Within scalar-relativistic ωB97M-V, an isolated pair of neutral P and Cu atoms (lowest electronic state found, relative to the separate atoms) (remark: not checked against measurements) is found to have an energy relative to the separated atoms at R = 1.1 Å of 35.25 eV, an energy relative to the separated atoms at R = 1.2 Å of 21.91 eV, an energy relative to the separated atoms at R = 1.3 Å of 13.24 eV, an energy relative to the separated atoms at R = 1.4 Å of 7.485 eV, an energy relative to the separated atoms at R = 1.5 Å of 3.669 eV and an energy relative to the separated atoms at R = 1.6 Å of 1.176 eV.
Within RPBE//rev-vdW-DF2, the reaction SiHF* → SiH* + F* on Ir(211) (remark: not checked against measurements) is found to have a reaction energy E_rxn, non-interacting separate adsorbates of 0.09 eV.
wz-Al0.75Sc0.25N with a cation-site Ga concentration of 33.3% (stress-free, one quasi-random Al20Ga16Sc12N48 cell) was studied in HSE06 hybrid DFT, where its longitudinal sound velocity v33^D equals 8.34 km/s.
An O atom (bonded to 1 In, 1 Ga and 1 Zn; 3.19 Å from the defect) at an O vacancy (charge 0; the missing O was bonded to 3 In; nearest metals In at 1.3 Å, In at 1.9 Å, In at 2.6 Å, In at 3.6 Å and Zn at 3.8 Å) in amorphous In-Ga-Zn-O (In:Ga:Zn = 3:1:2) was studied in HSE06 on r2SCAN geometries (remark: such values missed their lab check; a learned potential made the glass), where its C_Q(¹⁷O) equals 4.07 MHz.
The reaction AsCl3(g) → AsCl2* + Cl* (dissociative adsorption) at two bonded surface atoms (bare Si and bare Si) on otherwise H-covered Si(110) (1.25 nm² cell) was studied in r2SCAN+rVV10 (remark: this method missed its lab check on barriers; no saddle was found; the barrier from the intact adsorbed state is unknown), where its activation energy from the start of the reaction path equals 0.00 eV.
Within HSE06 on r2SCAN geometries, an O atom (bonded to 2 In and 2 Zn; 2.72 Å from the defect) at an O vacancy holding one H (charge -1; as H on metal; the missing O was bonded to 3 In; nearest metals In at 2.1 Å, In at 2.1 Å, In at 2.2 Å, Ga at 3.3 Å and In at 3.3 Å) in amorphous In-Ga-Zn-O (In:Ga:Zn = 2:1:2) (remark: such values missed their lab check; a learned potential made the glass; metals trap two of the electrons, and in HSE06 such forms are almost never as stable as charge +1) is found to have a C_Q(¹⁷O) of 1.76 MHz.
Within r2SCAN meta-GGA, a suspended (112)-oriented film, 0.66 nm in thickness, of NbP [I41md] (6 atomic layers, unlike faces with the top one Nb-terminated) (remark: magnetic here, unlike the bulk, perhaps spuriously; functionals differ widely on its moments) is found to have a g(EF), electronic density of states per atom at the Fermi level of 0.345 states/(eV atom).
PtSi(111) surface [Pnma] (outer planes as cut: Pt/Si/Pt/Si2 at depths of 0.0/0.8/1.1/1.2 Å, axes: 5.7 × 3.6 × 6.0 Å) was studied in RPBE//rev-vdW-DF2 (remark: not checked against measurements), where its work function φ equals 4.90 eV. In experiments on PtSi (Pnma), the work function is 5.4 eV (approximate mid-value of reported values).
the gas-phase reaction COF2 → COF + F was studied in PBE0-D3(BJ), where its R(C-F_LG) in the reactant, LG = leaving group equals 1.309 Å, its total Mayer-Wiberg bond order to the leaving ligand equals 0.93, its relaxed force constant of the breaking bond equals 638 N/m, its total Bader charge of the departing ligand in the reactant complex equals -0.64 e and its electronic bond dissociation energy without fragment relaxation equals 515 kJ mol⁻¹.
Within HSE06 ΔSCF on r2SCAN geometries, an O atom (neighbours Ga at 1.89 Å (which has 5 O), Ga at 1.89 Å (5 O), In at 2.21 Å (6 O); 2.42 Å from the defect) at interstitial H (charge -1; as H on metal; nearest metals Zn at 1.6 Å, Ga at 1.9 Å, Zn at 2.3 Å, Ga at 2.8 Å and Ga at 3.0 Å) in amorphous In-Ga-Zn-O (In:Ga:Zn = 2:3:1) (remark: not checked against measurements; a learned potential made the glass; usually not the lowest form at this charge; without the cell's charged background, about 0.2 eV higher per unit of positive charge) is found to have an O 1s core-level binding energy shift relative to the O average in the defect-free film of -0.65 eV.
Within LAK on r2SCAN geometries, an O atom (neighbours Zn at 1.99 Å (which has 4 O), Zn at 2.00 Å (4 O), In at 2.10 Å (4 O), In at 2.21 Å (4 O); 2.78 Å from the defect) at an O vacancy (charge +1; the missing O was bonded to 2 In and 1 Zn; nearest metals In at 2.0 Å, Zn at 2.1 Å, In at 2.2 Å, Ga at 3.5 Å and In at 3.5 Å) in amorphous In-Ga-Zn-O (In:Ga:Zn = 4:2:3) (remark: not checked against measurements; a learned potential made the glass; it may ionize in a larger cell; this form is never the stable one in HSE06) is found to have a ¹⁷O isotropic hyperfine coupling constant of -145 MHz, a principal value of A(¹⁷O) with the smallest magnitude of -129 MHz, an intermediate-magnitude principal value of the ¹⁷O hyperfine tensor of -129 MHz and a ¹⁷O HFC tensor principal value of greatest magnitude of -176 MHz.
the reaction RuF* → Ru* + F* on Ru(0001) precovered with 11.8 O per nm² (1.02 nm² cell) was studied in rev-vdW-DF2 (remark: this method puts whole depositions too far uphill; the products may have a lower form, or attract), where its reaction energy E_rxn, non-interacting separate adsorbates equals 1.08 eV.
gaseous Mo(CO)4(PMe3)⁻ (doublet, anion of: tetracarbonyl(trimethylphosphine)molybdenum) was studied in ωB97X-D3(BJ), where its zero-point vibrational energy equals 4.015 eV.
wurtzite Al0.67Sc0.33N with Be on 18.8% of the cation sites and compensating vacancies on 6.25% of the N sites (stress-free, one quasi-random Al23Sc16Be9N45 cell, single domain) was studied in r2SCAN meta-GGA (remark: the same calculation in r2SCAN+rVV10 missed its lab check), where its d33 equals 29.2 pm/V, its d31 equals -10.3 pm/V, its d15 equals -0.8 pm/V and its film piezoelectric modulus d33,f under substrate clamping, along c equals 15.41 pm/V.
Within TASK, near-interface Ti_Hf in an a-HfO2/a-SiO2 stack (0.4 Å into the amorphous HfO2 from interface 2, at a site bonded to 7 O) (remark: one site in one model; not converged with the cell's size; the same calculation in HSE06 missed its lab check) is found to have a (0/-1) charge transition level above the VBM of amorphous HfO2 of 3.09 eV.
Within r2SCAN + a Boltzmann size-effect model, Mg2Ni3P [R-3m] ((10-11) top surface, current along [01-1-1], single crystal with fully diffuse surfaces) (remark: not checked against measurements; its bulk resistivity comes from a calculation that missed its lab check) is found to have a ρ(295 K) of a square wire, w = h = 5 nm of 31.6 μΩ cm, a ρ(295 K) of a square wire, w = h = 10 nm of 23.7 μΩ cm and a ρ(295 K) of a square wire, w = h = 20 nm of 19.6 μΩ cm.